{"formula": "rearranged form of bare monoclinic HfO2(001), then modified (O replaced by 2 F: 0.9 per nm²)", "case": "recoil ejection of F from the surface, kick along the outward normal to the F atom, which has 2 F-Hf bonds to the surface and is outermost, 1.06 nm² cell at 0 K", "xc": "r2SCAN+rVV10 on r2SCAN geometries", "remark": "not checked against measurements", "frozen-atom removal energy (to take neutral F far away with every atom frozen) [eV]": 7.44}